Calculated properties

the reaction CH3CH2I* → C2H5* + I* on Rh(111) precovered with 1.9 (Cp) per nm², 1.57 nm² cell; rev-vdW-DF2 (remark: not checked against measurements); reaction energy at infinite separation of the adsorbed species: -1.32 eV
Ni(EtCp)2 adsorbed on Ni/Si-terminated NiSi(111) precovered with 1.3 (EtCp) per nm², cell cross-section 1.54 nm^2; rev-vdW-DF2; nearest-neighbour C_ads–Si_surf distance: 1.98 Å; longest intra-adsorbate C-C bond length: 1.55 Å; longest Ni–C bond in the adsorbed species: 2.15 Å
zircon-type ZrSiO4, sodium dopant on a zirconium site (Na(Zr)); DD-RSH-CAM (remark: a further charge may be stable); maximum stable charge state, q_max: 3 e; lowest thermodynamically stable charge state: -3 e
Ta(110) (clean surface), C atom (bonded to 3 F and C; one of 2 alike) of intact adsorbed hexafluoroacetylacetone (enol), surface coverage 0.81 nm⁻²; PBEsol ΔSCF on r²SCAN+rVV10 geometries (remark: not checked against measurements); core-level C 1s binding-energy shift (relative to C bonded to 3 F and C in gaseous Hhfac, a mean over 2 such atoms, after adding the adsorbate-free surface's work function): -2.41 eV
CH3F* → CH3* + F* on Si/Ti-terminated Ti5Si3(0001); rev-vdW-DF2 (remark: not checked against measurements; the program warned about an electronic state); reaction energy at infinite separation of the adsorbed species: -3.89 eV
amorphous In-Ga-Zn-O (In:Ga:Zn = 10:1:1), O atom (bonded to 3 In; 2.72 Å from the defect) at an O vacancy holding one H (charge -1; as H on metal; the missing O was bonded to 4 In; nearest metals In at 1.7 Å, In at 1.9 Å, In at 2.6 Å, In at 2.6 Å and In at 4.0 Å); DFT-r2SCAN (remark: such values missed their lab check; a learned potential made the glass; it may ionize in a larger cell; metals trap two of the electrons, and in HSE06 such forms are almost never as stable as charge +1); ¹⁷O quadrupolar coupling constant C_Q: 4.37 MHz; EFG asymmetry parameter η: 0.60
hydroxylated α-Al2O3(0001) surface bearing 15.3 bridging OH per nm², reaction O-H* + P(NMe2)3 → O-P(NMe2)2* + HNMe2 (first ligand exchange), slab area 1.37 nm² per cell; rev-vdW-DF2//r²SCAN+rVV10 (remark: r2SCAN+rVV10 missed its lab check on barriers; a lower path may exist); E(TS) − E(adsorbed reactants): 2.07 eV; energy of the activated complex with the isolated reactants taken as zero: 1.31 eV; reverse barrier height measured from the adsorbed product state: 2.24 eV; effective barrier with desorption included (largest climb from any state to a later one along the reaction path): 2.07 eV
P on Si's site with added H near the interface of HfO2 on Si(001), 8.5 Å into the Si from interface 1, the upper (001) face of Si against HfO2; DFT-HSE06 (remark: one site in one model); spin-only total magnetic moment of the supercell, charge state +1: 1 μ_B; largest atomic Hirshfeld spin population, on P, charge state +1: 0.29 μ_B